First-principles data

Q: What does r2SCAN give for Mo atom migration along the coincidence-matched Ir(111)/TiN(111) heterointerface with Ti-terminated TiN (matched at 16:13 surface cells, rotated by 13.9°, TiN strained by 0.8% and 0.8%) (remark: this method missed its lab check; an idealized interface)?
A: The energy of the substitutional Mo above the most stable state of Mo there is 0.00 eV.

Q: What does RPBE give for volume diffusion of molybdenum in copper (remark: the same calculation in r2SCAN missed its lab check)?
A: The energy of the substitutional Mo above the most stable state of Mo there is 0.00 eV and the energy of the pair of substitutional Mo and a vacancy on Cu sites above the most stable state of Mo there is 0.97 eV.